First-principles data

* rhombohedral Y2NiZnO6 (R-3), (11-20) face, film thickness 8.1 Å: HSE06 hybrid DFT ionisation energy 7.33 eV
* rhombohedral MgLuAlO4 (R3m), (11-20) face, film thickness 5.0 Å: HISS ionisation energy 6.80 eV
* AlSb (P42/mnm), (100) surface, 11.2 Å film: BLYP ionisation energy 4.72 eV; vs measured: AlSb (F-43m): ionisation energy 5.2 eV
* ordered Sn0.5Ge0.5Se, atomically thin sheet: HLE17 ionisation energy 5.53 eV
* tetragonal RaFAt (P4/nmm), (100) face, film thickness 9.6 Å: DFT (PBEsol) ionisation energy 4.83 eV
* CsLiPbSe2 (C2/m), (110) surface, 8.6 Å film: PBEsol+D3 ionisation energy 3.95 eV
* AgZnPS4 (I-4), (100) surface, 14.2 Å film: GAM ionisation energy 6.18 eV
* rhombohedral RbBrF2 (R-3m), (11-20) face, film thickness 4.6 Å: r2SCAN+D3(BJ) ionisation energy 6.76 eV
* monoclinic Cu2HfS2Se (C2/m), (100) face, film thickness 9.2 Å: HSE06 hybrid DFT ionisation energy 5.36 eV
* tetragonal Cs2TlVSe4 (I-42m), (100) face, film thickness 8.4 Å: HSE06 hybrid DFT ionisation energy 5.75 eV
* tetragonal Na4SnSe4 (P-421c), (001) face, film thickness 10.9 Å: DFT (PBEsol) ionisation energy 5.64 eV
* orthorhombic germanium monoxide (Imm2), atomically thin sheet, 1 ML: DFT-LDA ionisation energy 6.05 eV
* Pb3Sn2Se5, thin film exposing the (010) face, ~9 Å thick ({100} of the parent cubic lattice), outermost Sn replaced by Zn: DFT (PBEsol) ionisation energy 4.64 eV
* monoclinic K2PbSSe (P21/m), (010) face, film thickness 4.3 Å: HSE06 hybrid DFT ionisation energy 4.45 eV
* diamond (carbon), (111) face, H-terminated 10.3 Å slab: HSE06 hybrid DFT ionisation energy 4.08 eV
* triclinic ZrSe2Br2 (P-1), atomically thin sheet, 2 monolayers: DFT-LDA ionisation energy 5.97 eV
* monoclinic ordered Hf0.5Ti0.5Se2 (C2/m), atomically thin sheet, 1 ML: r2SCAN+rVV10 ionisation energy 5.59 eV
* orthorhombic RbAuCdS2 (Pcca), (001) face, film thickness 10.4 Å: DFT (PBEsol) ionisation energy 3.73 eV
* VO2 (P-1), (100) surface, 4.6 Å film: HSEsol (remark: doubtful: this k-mesh is coarse for a metal) ionisation energy 6.38 eV
* monoclinic HgPH3 (P21/m), atomically thin sheet, 3 monolayers: rVV10 ionisation energy 5.36 eV
* orthorhombic BaCu2HfSe4 (I222), (001) face, film thickness 4.2 Å: HSE06 hybrid DFT ionisation energy 5.97 eV
* rhombohedral Ge5Si4C (R3m), (11-20) face, film thickness 3.8 Å: DFT (PBEsol) ionisation energy 4.66 eV
* SnSi3 (Imm2), (010) surface, 19.8 Å film, hydrogen-capped: HSE06 hybrid DFT ionisation energy 4.57 eV
* monoclinic KAuCl2 (C2/m), (100) face, film thickness 4.1 Å: HSE06 hybrid DFT ionisation energy 6.97 eV